Calculated properties

## trigonal NiCuBi₂ [P3̄m1]
PET-OMat-S (machine-learned potential) results
arithmetic mean of the Voigt and Reuss shear moduli: 33.24 GPa
E_VRH: 86.83 GPa
elastic stiffness c11: 117.2 GPa
elastic stiffness c12: 57.74 GPa
elastic stiffness c13: 52.14 GPa
elastic stiffness c33: 114.0 GPa